Simulation summary

HSE run on rhombohedral ordered SnTe₀.₁₂₅S₀.₈₇₅ (space group R3) finished: calculated band-gap energy = 1.24 eV
r2SCAN+rVV10 run on rhombohedral Bi₂Y₅Te₄ (space group R3̄m) finished: incompressibility = 37 GPa
r²SCAN run on rhombohedral GaLaTe₂ (space group R3̄m) finished: volumetric mass density = 5.54 g/cm^3, formation energy with respect to competing phases = 143 meV/atom, cohesive energy (E_coh) = 3.97 eV per atom
r²SCAN run on orthorhombic ReCaTlO₅ (space group Cmcm) finished: volumetric mass density = 6.56 g/cm^3, formation energy with respect to competing phases = -14 meV/atom, cohesive energy (E_coh) = 5.33 eV per atom
r²SCAN run on Cd2Cr3IrS8 (space group R-3m) finished: volumetric mass density = 5.09 g/cm^3, formation energy with respect to competing phases = 14 meV/atom, cohesive energy (E_coh) = 4.00 eV per atom
r²SCAN run on hexagonal Hf₂ScHgN₂ (0001) surface (space group P6₃/mmc) finished: E_surf = 1.88 J m-2
r²SCAN run on monoclinic IrCo₃Si₂P₂ (210) surface (space group P2₁), slab: large finished: H₂O adsorption energy (r2SCAN) = -0.69 eV, NH₃ adsorption energy (r2SCAN) = -1.31 eV, adsorption energy of H₂O relative to that of NH₃ at the r²SCAN level = 0.62 eV
HSE run on tetragonal GaZn₂AgO₄ (space group I4̄2m) finished: calculated lowest direct bandgap = 1.90 eV, calculated band gap with SOC = 1.59 eV, volumetric mass density = 6.07 g/cm^3, formation energy with respect to competing phases = 64 meV/atom